At the DFT-r2SCAN level, CaRhPt (Imma) shows a volume of 18 Å³/atom.
At the r²SCAN+U level, YCu₃Ni₄O₁₂ (Im3̄) shows an absorption of a small sphere in water (400 to 700 nm) of 20 μm²/μm³ and an absorption of a small sphere in water (700 to 1350 nm) of 12 μm²/μm³.
At the DFT-r2SCAN level, Sr₄Nb₂O₉ (P1) shows a hole mass (along a) of 1.7 m_e and a hole mass (at 7° from the normal to the ac plane) of 19 m_e.
At the r²SCAN+rVV10 level, C₁₄H₁₉NO₅S (P2₁) shows a mean Bader basin volume (C) of 9.3 Å³, a mean Bader basin volume (H) of 6.6 Å³, a mean Bader basin volume (O) of 16.3 Å³, a mean Bader basin volume (N) of 13.4 Å³ and a mean Bader basin volume (S) of 4.3 Å³.
According to r²SCAN+rVV10, K₅OBrCl₂ (Immm) has an electrons per atom (filled shells, Cl 3p) of 5.8 and a band centre from the valence band top (filled shells, Cl 3p) of -4.30 eV.
According to DFT-r2SCAN, HfNi₆Si₄ (P6̄m2) has a bulk modulus of 207 GPa.
According to DFT-r2SCAN, SrCuOSe (P63mc) has an interband ε2 (0.5 eV) of 15, an interband ε2 (0.75 eV) of 16, an interband ε2 (1 eV) of 5.0, an interband ε2 (1.25 eV) of 0.44, an interband ε2 (1.5 eV) of 1.6 and an interband ε2 (2 eV) of 2.2.
At the DFT-r2SCAN level, TaFe₂Ru (P4mm) shows an interband ε2 (0.5 eV) of 37, an interband ε2 (0.75 eV) of 47, an interband ε2 (1 eV) of 63, an interband ε2 (1.25 eV) of 38, an interband ε2 (1.5 eV) of 35 and an interband ε2 (2 eV) of 32.
According to DFT-r2SCAN, V4Mo3Cr (P4/mmm) has a states at the Fermi level of 0.78 per eV per atom.
According to DFT-HSE06, SrZrAs₂ (P6₃/mmc) has a calculated band gap of 0.0 eV.
At the DFT-r2SCAN level, MgRh₄Zn₂Sn (P4/mmm) shows a unscreened plasma energy of free electrons of 5.65 eV, a least unscreened plasma energy over polarisations of 5.59 eV, a lowest plasmon of 18.05 eV, a sunlight absorbed by an opaque piece of 42 %, a daylight through a 10 nm film of 26 % and a width of hyperbolic range of 0.00 eV.
According to DFT-r2SCAN, Ni6Pd2Pt (P42/mnm) has an electrons per atom (filled shells, Ni 3d) of 8.8, a band centre from the Fermi level (filled shells, Ni 3d) of -2.19 eV, an electrons per atom (filled shells, Pd 4d) of 9.3, a band centre from the Fermi level (filled shells, Pd 4d) of -3.53 eV, an electrons per atom (filled shells, Pt 5d) of 9.1 and a band centre from the Fermi level (filled shells, Pt 5d) of -3.56 eV.